{"formula": "AgIn3As2Te2", "sg": "P-4m2", "case": "(100) surface", "xc": "the study of adsorption in HSE06+D4 (starting from r2SCAN+rVV10's structures)", "remark": "on one of two sides that nearly tie", "E_ads(O) from HSE06+D4 [eV]": 1.37, "E_ads(S) from HSE06+D4 [eV]": 0.04, "E_ads(O) − E_ads(S) (HSE06+D4) [eV]": 1.337}
{"formula": "B20 RuGe", "sg": "P213", "case": "(210) surface", "xc": "the study of adsorption in HSE06+D4 (starting from r2SCAN's structures)", "E_ads(O) from HSE06+D4 [eV]": 0.37, "E_ads(S) from HSE06+D4 [eV]": -1.89, "E_ads(O) − E_ads(S) (HSE06+D4) [eV]": 2.257}
{"formula": "Au4 Ca1 Cd2(112) surface", "sg": "I4/mmm", "xc": "the study of adsorption in HSE06+D4 (starting from r2SCAN's structures)", "E_ads(O) from HSE06+D4 [eV]": 0.91}
{"formula": "Mo1 Nb3(110) surface", "sg": "Fm-3m", "xc": "the study of adsorption in HSE06+D4 (starting from r2SCAN's structures)", "E_ads(O) from HSE06+D4 [eV]": -2.35}
{"formula": "Cd1 Hg3 Te4(100) surface", "sg": "P-43m", "xc": "the study of adsorption in HSE06+D4 (starting from r2SCAN+rVV10's structures)", "E_ads(O) from HSE06+D4 [eV]": 2.21, "E_ads(S) from HSE06+D4 [eV]": 0.63, "E_ads(O) − E_ads(S) (HSE06+D4) [eV]": 1.58}
{"formula": "Ag1 In1 Te4 Zn2(102) surface", "sg": "I-42m", "xc": "the study of adsorption in HSE06+D4 (starting from r2SCAN+rVV10's structures)", "E_ads(O) from HSE06+D4 [eV]": 1.98, "E_ads(S) from HSE06+D4 [eV]": 0.55, "E_ads(O) − E_ads(S) (HSE06+D4) [eV]": 1.432}
{"formula": "chalcopyrite MgSiAs2(110) surface", "xc": "the study of adsorption in HSE06+D4 (starting from r2SCAN's structures)", "E_ads(O) from HSE06+D4 [eV]": 0.10, "E_ads(S) from HSE06+D4 [eV]": -0.53, "E_ads(O) − E_ads(S) (HSE06+D4) [eV]": 0.632}
{"formula": "chalcopyrite BeGeP2(110) surface", "xc": "the study of adsorption in HSE06+D4 (starting from r2SCAN's structures)", "E_ads(O) from HSE06+D4 [eV]": -0.16, "E_ads(S) from HSE06+D4 [eV]": -0.44, "E_ads(O) − E_ads(S) (HSE06+D4) [eV]": 0.282}